| compound | symmetry | functional | heat of formation [eV atom⁻¹] |
|---|---|---|---|
| potassium dysprosium bismuth selenide (K₄Dy₃BiSe₈) | No. 166 | DFT-r2SCAN | -1.77 |
| Ba7 C6 Ca2 N20 O15 Si12 | No. 1 | PBE0 | -1.78 |